DFT results

Calculations on a surface Ga atom (bonded to 3 O, and to O of the adsorbate; 0.4 Å below the adsorbate-free surface's top heavy atom) beside intact adsorbed acetic acid on bare (010) face of beta-Ga₂O₃ (surface coverage 0.73 nm⁻²) with r²SCAN+rVV10 (remark: the surface is metastable, as it has a lower form; at best metastable, as a reacted form is lower; a bond of the surface opens) yield a shortest Ga–O bond of 1.78 Å, a maximum Ga–O bond length of 1.94 Å and a Ga(surface)-O(adsorbate) bond distance of 1.86 Å.